Within HSE06 on r2SCAN+rVV10 geometries, a free-standing (011) film of 8 cation layers cut from polar orthorhombic (Pca21) ZrO2 (polar axis c, with 1 × (OH⁻ added on the positive face and H⁺ added on the negative face) per 38 Å² cell) (remark: not checked against measurements; sensitive to the arrangement of H) is found to have a vacuum level at the polarization's positive face minus that at its negative face of 1.32 eV.
a free-standing (001) film of 6 cation layers cut from polar orthorhombic (Pca21) Hf0.5Zr0.5O2 (polar axis c, Hf and Zr in alternate planes, with 2 × (O replaced by NH) on each face per 26 Å² cell, faces named by its polarization as cut) was studied in LDA on r2SCAN+rVV10 geometries (remark: not checked against measurements; the film left that phase as it relaxed, and what it became depends on the search; sensitive to the arrangement of H), where its vacuum level at the polarization's positive face minus that at its negative face equals 0.00 eV.